DFT results

outward diffusion of P at the Si-terminated C54-TiSi2(111) surface, axes a < b < c, 1.5 P atoms/nm², from its most stable site up to 2.15 Å deep to that on the surface
functional: rev-vdW-DF2 + harmonic transition-state theory
remark: not checked against measurements; the clean surface is partly reconstructed; a host atom moved far off its site; metastable, as a structure with a displaced host atom lies over 1 eV lower; the saddle leads to a state with a displaced host atom
log10 of the rate constant in s⁻¹ (200 °C): 5.1
log10 of the rate constant in s⁻¹ (300 °C): 6.4
log10 of the rate constant in s⁻¹ (400 °C): 7.4

otherwise clean InSb(110) surface, reaction AsH3(g) + CH3* → AsH2* + CH4(g) (exchange with a surface group; the molecule's H atom bonds to the surface group's C atom, and the rest of the molecule stays on the surface) at a surface In atom, Sb-H at a neighbouring site, 1.80 nm² periodic surface cell
functional: HSE06-D3(BJ)//r2SCAN+rVV10
remark: not checked against measurements
adsorption energy before reaction (negative if bound): -0.76 eV
reaction energy (from the separated reactants to the separated products): -1.03 eV
reaction energy (from the separated reactants to the adsorbed products, before desorption): -1.30 eV
desorption energy of the gaseous product: 0.27 eV

3C-SiC (F-43m), Fe on Si's site, 3C polytype, charge 0, spin 2, about C3v symmetry
functional: PBEsol on HSE06 geometries
remark: may be spin-contaminated
net spin on all the C atoms: 0.65 electrons
net spin on all the Fe atoms: 2.98 electrons
net spin on all the Si atoms: 0.38 electrons

adsorbed MoOCl4 on tetragonal MoSi2(112) (Si termination, 6.5 Cl/nm² preadsorbed), surface cell area 1.24 nm²
functional: RPBE//rev-vdW-DF2
remark: the same calculation in rev-vdW-DF2 missed its lab check on clean surfaces; the surface itself rearranges; the layer rearranges into a higher form than its reference, and a lower one may exist; an adsorbed state may be short-lived; it may split as it lands; may include a further rebuilding of the surface; it binds differently on the clean surface
change in adsorption energy from the clean surface (positive if weaker): 1.83 eV

Cu3Pd (Pm-3m, No. 221), cleavage fracture on (111) planes, L1₂ structure, mixed Cu and Pd termination on both sides, cut across a 2.12 Å interlayer gap
functional: r2SCAN
rigid separation energy (at a rigid opening of 1.4 Å): 2.270 J/m²
rigid separation energy (at a rigid opening of 1.9 Å): 2.650 J/m²
rigid separation energy (at a rigid opening of 2.6 Å): 2.900 J/m²
rigid separation energy (at a rigid opening of 3.6 Å): 3.010 J/m²
rigid separation energy (rigidly separated, far apart): 3.040 J/m²

unsupported ML h-BN, one impact of a neutral 25 eV Ar atom, incident along the normal, aimed at a point 0.1 Å from the middle of the widest gap between the top atoms, on a line that passes 1.35 Å from N at the top and 1.38 Å from B at the top, slab at 0 K
functional: r2SCAN molecular dynamics
remark: one trajectory, not a mean
greatest depth of the Ar (below the host's highest atom, negative above it): -0.71 Å
closest approach of the projectile to any B atom: 1.83 Å
closest approach of the projectile to any N atom: 1.94 Å
greatest recoil energy of any of the slab's B atoms: 1.80 eV
greatest recoil energy of any of the slab's N atoms: 3.21 eV

ferroelectric orthorhombic HfO2, H-Ti pair (H_i–Ti_Hf), charge 0, spin 1/2, about C1 symmetry, nucleus: O with 1 Ti at 2.09 Å and 3 Hf at 2.11 to 2.21 Å, 2.09 Å from the atom with the most spin
functional: PBEsol on HSE06 geometries
remark: the electron may be partly the host's own
isotropic ¹⁷O hyperfine coupling a: 2.72 MHz
axial ¹⁷O hyperfine coupling b (A∥ = a + 2b): -1.76 MHz
quadrupole coupling eQVzz/h of ¹⁷O: -1.30 MHz
net spin on the atom (in its Voronoi cell): 0.009 electrons

Ru(tmm) adsorbed on Al/Ru-terminated RuAl(110), tmm: trimethylenemethane
functional: RPBE//rev-vdW-DF2
remark: the same calculation in rev-vdW-DF2 missed its lab check
formation energy (against Ru(s), CH4(g) and H2(g)): 5.25 eV

amorphous Al2O3 on an amorphous SiO2 substrate, O atom (bonded to 3 Al at 1.77 to 1.82 Å; 2.2 Å from the defect's centre; 2.8 Å into the amorphous Al2O3 from the interface) at an O vacancy (charge 0; 2.6 Å into the amorphous Al2O3 from the interface) in a stack
functional: PBEsol ΔSCF on HSE06 geometries
remark: atoms' shifts narrowly missed their lab check; one small model of the interface
core-level O 1s binding-energy shift (relative to the mean line inside the amorphous Al2O3 without the defect): 0.57 eV
initial-state part of the O 1s shift (relative to the mean line inside the amorphous Al2O3 without the defect): 0.68 eV
final-state (screening) part of the O 1s shift (relative to the mean line inside the amorphous Al2O3 without the defect): -0.11 eV

amorphous InGaZnO4 surface with 6.9 OH groups per nm², band of the symmetric N-C stretch of CH3 bonded to N (one mode per cell) at the reacting site before the step O-H* + O-SiMe2(NMe2)* → (O)2SiMe2* + HNMe2 (earlier: SiMe2(NMe2)2 binds at O-H and loses NMe2 as HNMe2), cell area 1.2 nm²
functional: rev-vdW-DF2
remark: not checked against measurements; one small patch, and a learned potential made the glass
infrared intensity (per cell, field normal to the surface): 14 km/mol

GaN(0001) with 0.75 ML OH and 0.25 ML H2O on the uppermost Ga atoms (ML per top Ga), reaction O-H* + AlMe3 → O-AlMe2* + CH4 (first ligand exchange), 1.05 nm² surface cell
functional: ωB97M-V//r2SCAN+rVV10
remark: not checked against measurements; the polar slab has an unscreened field
reaction energy (from the separated reactants to the separated products): -2.87 eV
reaction energy (from the separated reactants to the separated products, at the best site found): -2.97 eV
reaction energy (from the separated reactants to the adsorbed products, before desorption): -3.07 eV
desorption energy of the gaseous product: 0.19 eV

α-Al2O3 (R-3c, No. 167), Mo-on-Al substitution, q = +3
functional: r2SCAN + T-matrix
remark: not checked against measurements; the defect's scattering is probably a little low; a charged defect's resonance can depend on the cell's size
lowest resonant phonon-scattering frequency (sharp or broad, from the scattering phase shifts): 4.2 THz

amorphous multicomponent oxide with In, Ga and Zn cations in a mole ratio of 1:4:1, 102 O atoms, melt-quench model no. 4, without defects
functional: LAK on r2SCAN geometries
remark: such values missed their lab check; a learned potential made the glass
mean size of the quadrupole coupling C_Q of ¹⁷O (over all): 4.17 MHz
mean size of the quadrupole coupling C_Q of ¹⁷O (over the 75 bonded to 3 metals): 4.70 MHz
mean size of the quadrupole coupling C_Q of ¹⁷O (over the 26 bonded to 4 metals): 2.69 MHz

reaction chd* → cyclo[CH2CHCHCHCHCH]* + H* on Ir(111) precovered with 2.5 Me-amd per nm², 1.61 nm² cell, Me-amd: N,N'-dimethylacetamidinate, chd: 1,3-cyclohexadiene
functional: harmonic transition-state theory on rev-vdW-DF2
remark: this method missed its lab check on clean surfaces' barriers; may be too fast, as any rise to the separated fragments isn't counted
log10 of the forward rate constant in s⁻¹ (200 °C): 6.3
log10 of the forward rate constant in s⁻¹ (300 °C): 7.5
log10 of the forward rate constant in s⁻¹ (400 °C): 8.3

the gas-phase dissociative electron attachment e⁻ + Ru(CO)3(NCMe) → Ru(CO)2(NCMe)⁻ + CO, NCMe: acetonitrile
functional: PBE0-D3(BJ)//ωB97X-D3(BJ)
remark: not checked against measurements
thermochemical threshold energy at 0 K: 0.23 eV

a-InGaO (In:Ga = 1:2), Ga atom (bonded to 4 O; 3.53 Å from the defect) at an O vacancy with one H 2.7 Å away (charge -1; as H on metal; the missing O was bonded to 1 In and 2 Ga; the metals nearest to the vacant site are Ga at 0.8 Å, In at 2.3 Å, Ga at 2.8 Å, Ga at 3.2 Å and Ga at 3.5 Å)
functional: r2SCAN
remark: not checked against measurements; a learned potential made the glass; metals trap two of the electrons, and in HSE06 such forms are almost never as stable as charge +1; without the cell's charged background, about 0.2 eV higher per unit of positive charge; with the core hole its sign may differ
initial-state Ga 1s binding-energy shift (relative to its element's mean in the defect-free film): 0.35 eV
initial-state Ga 1s binding-energy shift (relative to the same atom without the defect): 0.18 eV